r2SCAN+rVV10//rev-vdW-DF2 gives the dissociation of adsorbed CH₂OH into adsorbed CH₂ and OH on Ni/Si-terminated NiSi(010) (lattice parameters b < a < c) (remark: not checked against measurements) a reaction energy relative to isolated adsorbed species, without coadsorbate interactions of -1.48 eV.
ωB97M-V//ωB97X-D3(BJ) predicts that gaseous MoCl4(NH2) (name: amidotetrachloromolybdenum) has a positive-ion energy change on relaxing from the neutral's geometry of -0.20 eV and a ΔE for anion relaxation from the neutral equilibrium structure of -0.32 eV.
r2SCAN+rVV10 gives layered hexagonal (held flat) GaN with Sc on 50% of the cation sites (clamped to the wurtzite phase's (0001) plane at +2% biaxial strain, one quasi-random Ga24Sc24N48 cell) (remark: not checked against measurements) an a lattice parameter of 3.451 Å and a c-axis lattice constant of 4.598 Å.
DD-r2SCAN gives Scᵢ in Si (N↑ − N↓ equivalent to 2 μB at q = +1 and 3 μB at q = 0) (remark: the spin is unsure; such values missed their lab check) a vertical emission energy for radiative capture of an electron by the defect in charge state +1 of 0.22 eV, a vertical absorption energy for exciting an electron from the defect at charge 0 to the conduction band of 0.33 eV, a vertical luminescence energy for valence-band hole capture, initial defect charge 0 of 0.82 eV and a vertical valence-band-to-defect transition energy, initial charge +1 of 0.92 eV.
r2SCAN+rVV10 gives Me2AlCl on bare Co(0001) (molecularly adsorbed at 1.19 per nm²) (remark: this method missed its lab check; partly dissociated, with a bond stretched by over 18%; at best metastable, as a reacted form is lower in r2SCAN+rVV10) a binding energy relative to ½ (Me2AlCl)2 in the gas phase (negative = more stable than the free molecule) of -1.04 eV.
r2SCAN-D4/SMD//B3LYP-D4 predicts that the oxidation of the Si-Si linkage in Si(SiH₃)(OH)F-SiH₃ (a molecular model of silicon) in aqueous media with H₂O₂ as the oxidant (with 3 extra water molecules treated explicitly, 1 mol L⁻¹ etchant, oxidation via a multistep mechanism) (remark: this method missed its lab check) has a Gibbs free energy barrier at 25 °C (largest rise from the reactants or any preceding minimum) of 38.2 kJ mol⁻¹ and a log₁₀(k_TST/s⁻¹) per bond (25 °C, [etchant] = 1 M) of 6.1.
LAK on r2SCAN geometries gives an O atom (bonded to 1 In, 1 Ga and 1 Zn; 3.13 Å from the defect) at an O vacancy (charge +2; the missing O was bonded to 2 In and 2 Zn; nearest metals Zn at 1.6 Å, Zn at 1.9 Å, In at 2.5 Å, In at 2.6 Å and Ga at 3.0 Å) in a-InGaZnO₄ (cooling rate 270 K/ps) (remark: such values missed their lab check; a learned potential made the glass; includes a lasting rearrangement of the glass) a ¹⁷O QCC (C_Q) of 5.29 MHz.
PBEsol ΔSCF on r2SCAN+rVV10 geometries predicts that an O atom (in ClMoO2; bonded to Mo, and to Cu of the surface) of reacted MoO2Cl2 (split into ClMoO2 (on Cu) and Cl (on Cu)) on uncovered (100) face of copper (surface coverage 0.99 nm⁻²) (remark: its lab check passed, but had no case like this; other products may be lower) has an O 1s binding energy (referenced to the Fermi level, calibrated to one measured line) of 530.43 eV.
DFT-HSE06 predicts that O on P's site in zinc-blende InP [F-43m] (charge 0, spin 1/2, about Td symmetry, nucleus: P with 4 In at 2.56 to 2.57 Å, 8.32 Å from the atom with the most spin, mean of 12 alike) (remark: the isotropic part lacks core polarization) has an isotropic ³¹P hyperfine coupling constant of 24.0 MHz and an anisotropic part of the ³¹P hyperfine tensor, (A∥ − a_iso)/2 of 1.68 MHz.
rev-vdW-DF2 predicts that Hacac adsorbed on Sc/Si-terminated ScSi(010) (axes c < a < b) (Hacac: acetylacetone (enol)) (remark: the program warned about an electronic state) has a ΔE_ZPE upon adsorption of -0.03 eV, a Bader net charge Q_ads of -1.39 e, a work function change upon adsorption at one adsorbate per 1.16 nm² of 0.16 eV and a largest harmonic frequency of the adsorbed species of 3114 cm-1.
ωB97M-V//ωB97X-D3(BJ) predicts that dissociative electron ionisation of an isolated SiClBrI molecule into SiClI⁺, atomic bromine and 2 outgoing electrons (remark: not checked against measurements) has a minimum energy thermochemically required for the reaction at 0 K of 11.17 eV.
DFT-r2SCAN predicts that the •Ga≡N3 defect near the interface of SiO₂ on polar-face Al₀.₂₅Ga₀.₇₅N (0.6 Å into the Al0.25Ga0.75N from interface 1, the metal face, (0001), of Al0.25Ga0.75N against SiO2, total charge 0, reaction: Ga• + HF → Ga-F + H) (remark: one path at one site in one model; the released atom ends up bonded, not free; an end point may not be fully relaxed; not checked against measurements) has an initial-state energy relative to the isolated neutral dangling bond and gas-phase HF of -0.63 eV and a reaction energy at infinite separation of reactants and products of -0.33 eV.